{"compound": "ordered Sn₀.₅Ge₀.₅Se₂", "space_group": "P2/m", "system": "sheet, 1 layer", "method": "PBE+D3(BJ)", "EA [eV]": 5.49}
{"compound": "ScInAlN3", "space_group": "Imm2", "method": "MACE-MPA-0 (machine-learned potential)", "atomic volume [Å³ per atom]": 11.0}
{"compound": "ordered CdS₀.₅Se₀.₅", "space_group": "P1", "system": "P-on-S substitution (site 1 of 3), 1 in 6", "method": "vdW-DF", "remark": "doubtful", "total spin magnetic moment of the cell [Bohr magnetons]": 0.418, "maximum local spin moment [Bohr magnetons]": 0.152}
{"compound": "MgCoF4", "space_group": "Cmmm", "method": "PBE+U", "net spin moment [μB per atom]": 0.50}
{"compound": "ordered Si₀.₇₅Ge₀.₂₅(010) slab", "space_group": "Imm2", "system": "19.3 Å film, hydrogen-capped", "method": "rSCAN", "VBM depth below vacuum [eV]": 4.60}
{"compound": "PtNiCuAl₃", "space_group": "P4mm", "method": "SevenNet-l3i5 (machine-learned potential)", "elastic stiffness constant C11 [GPa]": 127.1, "elastic stiffness constant C12 [GPa]": 151.0, "elastic stiffness constant C13 [GPa]": 140.9, "elastic stiffness constant C33 [GPa]": 188.9, "elastic stiffness constant C44 [GPa]": 52.97}
{"compound": "TiVO₃", "space_group": "R3c", "method": "PBE", "length of lattice vector a [Å]": 5.001, "unit cell dimension c [Å]": 14.20, "volumetric mass density [g cm⁻³]": 4.756, "⟨dNN⟩ [Å]": 1.986, "mean separation ⟨d⟩ between titanium and its 6 closest neighbors [Å]": 2.036}
{"compound": "zinc silicate phase II", "system": "neutral vacancy on the Zn sublattice, 28-atom cell", "method": "PBE", "average outward movement of the atoms coordinating the defect site [Å]": 0.116, "maximum atomic displacement in the host lattice [Å]": 0.125}
{"compound": "Zr2TiSnS5Se3", "system": "sheet", "method": "PBEsol", "⟨dNN⟩ [Å]": 2.505, "out-of-plane distance between the outermost atoms [Å]": 3.264, "length of lattice vector a [Å]": 6.267, "length of lattice vector b [Å]": 7.272, "mean separation ⟨d⟩ between tin and its 6 closest neighbors [Å]": 2.626, "mean separation ⟨d⟩ between titanium and its 6 closest neighbors [Å]": 2.486}
{"compound": "TiCrC2", "space_group": "R-3m", "method": "PBEsol", "remark": "without LO-TO splitting", "top zone-centre optical mode [cm-1]": 738}
{"compound": "ordered Al₀.₇₅In₀.₂₅N", "space_group": "Pmmm", "method": "HSE06@PBE", "theoretical E_gap [eV]": 3.91}
{"compound": "ordered Hf₀.₆Zr₀.₄C", "space_group": "R3̄m", "method": "PET-MAD-S 1.6 (machine-learned potential)", "bulk elastic modulus [GPa]": 213}